First-principles data

crystal & symmetry & system & functional & remark & result \\
\hline
extra Ru in BPSG doped at 3 B and 2 P per 14 Si & - & 0 charge state, average over supercells & r2SCAN & the glass is a bond-switching model & Bader charge of Ru (at the transition state of migration) 0.32 e; net spin moment (at the transition state of migration) 2 μB; distance from Ru to its nearest atom (at the transition state of migration) 2.09 Å; strain energy of the glass (at the transition state of migration) 1.24 eV \\
amorphous-phase HfF$_{4}$ & - & reaction Hf(py)* + pyridine(g) → Hf(py)2* (py = pyridine) at a top Hf atom (originally bonded to 6 F), 1.39 nm² surface cell & ωB97M-V//r²SCAN+rVV10 & not checked against measurements; a state may be metastable; one site of one small amorphous model & reaction energy of the ligand's uptake -1.05 eV \\
m-ZrO$_{2}$ & - & Re$_{Zr}$, μ$_{tot}$(q = -3) = 0 μB, μ$_{tot}$(q = -4) = 1 μB, q = -3 in a metastable atomic configuration & r2SCAN & one charge is never the lowest (negative U); a lower electronic state was found; the host also self-traps holes; such energies were too low in their lab check & vertical emission energy if radiative (hole capture at charge -4) 2.43 eV \\
AlN & P63mc & ordered alloy with As on 1 of 8 N sites, wurtzite structure, neutral Al8N7As cell of symmetry P3m1, in shear on (10-10) along [-12-10], other stresses relaxed & r2SCAN & - & strain energy (at 17.5% shear strain) 100.6 meV/atom; strain energy (at 19.2% shear strain) 117.0 meV/atom; strain energy (at 21% shear strain) 133.3 meV/atom; strain energy (at 24.5% shear strain) 166.0 meV/atom; strain energy (at 28% shear strain) 199.0 meV/atom \\
aqueous [Zn(H$_{2}$PO$_{2}$)(H$_{2}$O)$_{5}$]⁺ ion & - & octahedral, singlet, ligand bound by 1 O; ligand, in any protonation state: hypophosphite & B3LYP-D4/C-PCM with no outer waters & - & highest harmonic wavenumber 3830 cm-1 \\
C & Fd-3m & P on C's site & HSE06 & - & distance from the P atom to its nearest neighbour, C (charge +1) 1.69 Å; displacement of the P atom from the lattice site (charge +1) 0.00 Å; distance from the P atom to its nearest neighbour, C (charge 0) 1.69 Å; displacement of the P atom from the lattice site (charge 0) 0.01 Å \\
vacancy-compensated Mn-doped ZrO$_{2}$ (monoclinic, P21/c) with 9.38% Mn on cation sites and 4.69% vacancies on O sites & - & zero external stress, random alloy modelled by one Zr$_{29}$Mn$_{3}$O$_{61}$ SQS & PBEsol & - & mean static permittivity (at fixed strain) 20.0; lowest principal static permittivity (at fixed strain) 17.3; middle principal static permittivity (at fixed strain) 20.7; highest principal static permittivity (at fixed strain) 21.8 \\
alpha-MgPd$_{3}$ & - & after r2SCAN structural relaxation & r²SCAN + Boltzmann transport with a constant mean free path & this method missed its lab check; the mean Hall coefficient's sign depends on the scattering that is assumed; the bands' parts of the mean Hall coefficient nearly cancel, so unequal scattering could change even its sign & ordinary weak-field Hall coefficient at 295 K (negative if electron-like) (field along a) 1.28 ×10⁻¹⁰ m³/C; ordinary weak-field Hall coefficient at 295 K (negative if electron-like) (field along c) -0.678 ×10⁻¹⁰ m³/C; ordinary weak-field Hall coefficient at 295 K (negative if electron-like) (averaged over directions) 0.626 ×10⁻¹⁰ m³/C \\
InGaZnO$_{4}$ (amorphous) & - & O atom (bonded to 1 In and 2 Ga; 3.89 Å from the defect) at interstitial H (charge +1; as a hydroxyl; nearest metals Zn at 2.3 Å, Ga at 2.4 Å, Zn at 2.8 Å, In at 3.0 Å and Ga at 3.1 Å) & r2SCAN & not checked against measurements; a learned potential made the glass; the structure isn't a minimum in HSE06; includes a lasting rearrangement of the glass; without the cell's charged background, about 0.2 eV higher per unit of positive charge; with the core hole its sign may differ & initial-state O 1s binding-energy shift (relative to its element's mean in the defect-free film) 0.41 eV; initial-state O 1s binding-energy shift (relative to the same atom without the defect) -0.15 eV \\
In$_{2}$O$_{3}$ (amorphous) & - & In atom (bonded to 6 O; 3.73 Å from the defect) at interstitial H (charge -1; as H on metal; nearest metals In at 1.8 Å, In at 2.0 Å, In at 2.5 Å, In at 3.3 Å and In at 3.7 Å) & r2SCAN & such values missed their lab check, which had only other elements; a learned potential made the glass; usually not the lowest form at this charge & quadrupole coupling C_Q of ¹¹⁵In 286 MHz; field-gradient asymmetry η 0.61 \\
one Re atom on free-standing monolayer h-BN with a single B vacancy & - & - & r²SCAN+rVV10 & not checked against measurements; leaving the opening costs more & barrier to pass through the sheet from where it lands 1.12 eV \\
amorphous In-Ga-Zn-O (In:Ga:Zn = 1:2:1) & - & Ga atom (bonded to 5 O; 2.89 Å from the defect) at interstitial H (charge +1; as a hydroxyl; nearest metals Ga at 2.5 Å, Ga at 2.5 Å, In at 2.6 Å, Ga at 2.9 Å and Ga at 3.3 Å) & LAK on r²SCAN geometries & such values missed their lab check; a learned potential made the glass & quadrupole coupling C_Q of ⁷¹Ga -33.1 MHz \\
isolated system of two neutral nickel atoms & - & lowest-energy electronic solution found, vs. two non-interacting atoms & scalar-relativistic LDA & not checked against measurements & interaction energy (1.2 Å apart) 23.01 eV; interaction energy (1.3 Å apart) 12.14 eV; interaction energy (1.4 Å apart) 5.469 eV; interaction energy (1.5 Å apart) 1.391 eV; interaction energy (1.6 Å apart) -1.046 eV; interaction energy (1.8 Å apart) -3.241 eV \\
gaseous TaMe3 & - & name: trimethyltantalum & ωB97M-V//ωB97X-D3(BJ) & a ground state's spin is unsure & Ta 5d share of the extra electron's orbital in the relaxed anion 54 %; Ta 6s share of the extra electron's orbital in the relaxed anion 30 %; share of the extra electron's orbital in the relaxed anion that lies outside the free atoms' occupied shells 8 %; root-mean-square radius of the extra electron's orbital in the relaxed anion 2.4 Å \\
Ru(CH2CHCHCH2)(PhEt) adsorbed on Ru(0001) precovered with 0.6 PhEt per nm² & - & 1.59 nm² cell, PhEt: ethylbenzene & RPBE//rev-vdW-DF2 & the same calculation in rev-vdW-DF2 missed its lab check on clean surfaces & adsorption energy (negative if bound) 0.48 eV; change in adsorption energy from the clean surface (positive if weaker) 0.88 eV \\
bare Co(0001) surface & - & reaction Ru(EtCp)2 → C14H17Ru* + H* (by C-H scission; Ru(EtCp)2 = bis(ethylcyclopentadienyl)ruthenium) at a full inhibitor layer of ethanol (bound by EtOH → C2H5O* + ½ H2; 5.4 per nm²), less one molecule per cell,, cell footprint 1.47 nm², gas pressure set to 10 Pa & transition-state theory on rev-vdW-DF2//r²SCAN+rVV10 & not checked against measurements; an unconfirmed saddle; the reference layer relaxed to a lower form; with estimated vibrations & Arrhenius activation energy of the reaction from the adsorbed state (250 °C) 1.24 eV; log10 of the rate constant of the reaction from the adsorbed state in s⁻¹ (250 °C) 1.1; log10 of the reverse rate constant in s⁻¹ (250 °C) 6.1; log10 of the reaction probability per collision (250 °C) -13.6 \\
wurtzite GaN & P63mc & Sc on Ga's site next to a vacancy of N, net spin 0 μB at charge +3 and 1 μB at charge +2, in a metastable form at charge +3 & DD-r²SCAN & the pair isn't bound at some charges & mass-weighted displacement ΔQ between the charge states (+3/+2) 3.37 amu^½ Å; largest displacement of an atom between the charge states (+3/+2) 0.23 Å \\
tetragonal TiAlN$_{2}$ & No. 141 & Si$_{i}$, ordered alloy & r2SCAN & not checked against measurements; a lower, disordered structure isn't counted & solution energy (against bulk Si) 9.53 eV \\
a shorted capacitor of wurtzite Al0.67Sc0.33N (0001) between Al(111) electrodes & - & 16 cation planes thick, ordered alloy with zigzag chains of the rarer cation, fcc Al strained to fit the film, abrupt single-domain model & r²SCAN+rVV10 & this method missed its lab check; an electrode reconstructed; includes any change in the interface's bonding & change in the electron barrier on polarization switching (pointing away from the electrode minus toward it) -0.21 eV; change in the electron barrier on polarization switching (pointing away from the electrode minus toward it, scaled to a thick film) -0.20 eV; effective screening length -0.008 Å \\
the reaction IrF* → Ir* + F* on Ir(211) & - & - & r²SCAN+rVV10//rev-vdW-DF2 & the same calculation in rev-vdW-DF2 missed its lab check & activation barrier from the adsorbed reactant 0.81 eV \\
monoclinic HfO2 & P21/c & interstitial F next to interstitial H, charge +1, C1 symmetry, local vibrational mode: the highest of 3, mainly a stretch of O-H & r2SCAN & - & share of the mode's kinetic energy (on the defect's H) 0.94; share of the mode's kinetic energy (on an O 0.97 Å from the defect's H) 0.06 \\
O2 adsorbed on amorphous SiO2 with 2.1 OSiMe3 and 2.1 OH per nm² & - & coverage 0.69 per nm², reacted: CH3O2 (with CH3 from the surface, on Si) & ωB97M-V//r²SCAN+rVV10 & not checked against measurements; one small patch, and a learned potential made the glass; the surface is metastable, as it has a lower form; other products may be lower & reactive adsorption energy from the gas (negative if exothermic) -1.91 eV \\
an adatom of Pd on free-standing monolayer InSe & - & - & HSE06 & not checked against measurements & binding energy of the free neutral atom to the sheet (positive if bound) 2.19 eV \\
thermal ALD of RhSi on Si-terminated MnP-type RhSi(011) (axes b < a < c) from RhCl3, then SiH3Cl & - & doses: 10 Pa for 2 s then 100 Pa for 10 s, with 5 s purges & a mean-field microkinetic model on r²SCAN+rVV10//rev-vdW-DF2 (worse than guessing on published processes) & this model missed its lab check; growth from the precursor alone may be false; some by-products' volatility is assumed; saturation is unsure, as dense layers rebuild the surface; self-limited growth; the amount may depend on the film's assumed reach & net Rh growth per cycle (200 °C) 4.9 atoms/nm²; net Si growth per cycle (200 °C) 6.5 atoms/nm² \\
gaseous Mg(iPr)Cl & - & name: chloro(isopropyl)magnesium & binary-encounter-Bethe (BEB) theory on Hartree-Fock orbitals with an ωB97M-V threshold & not checked against measurements & total electron-impact ionization cross section at 10 eV 0.249 Å²; total electron-impact ionization cross section at 12 eV 0.698 Å²; total electron-impact ionization cross section at 15 eV 2.41 Å²; total electron-impact ionization cross section at 20 eV 5.86 Å²; total electron-impact ionization cross section at 30 eV 10.4 Å²; total electron-impact ionization cross section at 50 eV 13.8 Å² \\
3C-SiC & No. 216 & Mn$_{Si}$, net charge: +1, number of unpaired electrons: 2 & r²SCAN + T-matrix & not checked against measurements; the defect's scattering is probably a little low; a weak resonance can come from the cell's size; leaves out scattering by the defect's spin or reorientation & resonant phonon-scattering frequency 6.6 THz \\
hexagonal La$_{2}$O$_{3}$ & No. 164 & Al$_{La}$, charge +1, spin 1/2, about Cs symmetry, nucleus: La with 7 O at 2.32 to 2.67 Å, 2.67 Å from the atom with the most spin & DD-PBE0 on HSE06 geometries & the isotropic part lacks core polarization & isotropic ¹³⁹La hyperfine coupling a -1.37 MHz; axial ¹³⁹La hyperfine coupling b (A∥ = a + 2b) 27.8 MHz \\
bimolecular gas-phase insertion step SiH$_{2}$ + Ta(CH$_{3}$)$_{3}$Cl$_{2}$ → Ta(SiH$_{2}$CH$_{3}$)(CH$_{3}$)$_{2}$Cl$_{2}$ & - & - & ωB97X-D3(BJ) & - & Ta-C distance (reacting bond in the first reactant) 2.14 Å; Ta-C Mayer bond order (reacting bond in the first reactant) 1.10; Hirshfeld charge on the Ta in the first reactant 0.68 e \\
neutral He atom interacting with a neutral Hf atom in vacuum & - & lowest-energy electronic solution found, vs. two non-interacting atoms & scalar-relativistic CCSD(T) & not checked against measurements & interaction energy (0.35 Å apart) 654.9 eV; interaction energy (0.4 Å apart) 462.6 eV; interaction energy (0.45 Å apart) 333.6 eV; interaction energy (0.5 Å apart) 244.6 eV \\
yttrium-doped tetragonal Hf$_{0.5}$Zr$_{0.5}$O$_{2}$ (space group P42/nmc) with Y on 6.25% of its cation sites and compensating vacancies on 1.56% of its O sites & - & epitaxially strained to the (111) plane of the polar phase at +2% biaxial strain, in its own lowest-energy orientation, single Hf$_{15}$Zr$_{15}$Y$_{2}$O$_{63}$ SQS & LDA & not checked against measurements; the tetragonal cell is distorted, and is tetragonal only on average & shortest edge of the pseudocubic cell 5.074 Å; middle edge of the pseudocubic cell 5.081 Å; longest edge of the pseudocubic cell 5.147 Å \\
cubic Rh & No. 225 & Ga$_{Rh}$ & PBEsol & this method missed its lab check & change in formation energy at a hydrostatic volume change of -1.5% 8 meV; change in formation energy at a hydrostatic volume change of +1.5% -11 meV; change in formation energy at -2% biaxial strain in the (111) plane -9 meV; change in formation energy at +2% biaxial strain in the (111) plane -44 meV; change in formation energy at -1% strain under uniaxial stress along [100] -1 meV; change in formation energy at +1% strain under uniaxial stress along [100] -6 meV \\
neutral Pd atom interacting with a neutral Hf atom in vacuum & - & state: lowest found, ratio: interaction energy / unscreened nuclear repulsion energy & scalar-relativistic r²SCAN & not checked against measurements; lacks spin-orbit coupling, which matters here & screening function (1.8 Å apart) 9.85e-06; screening function (2 Å apart) -0.000113; screening function (2.2 Å apart) -0.000161 \\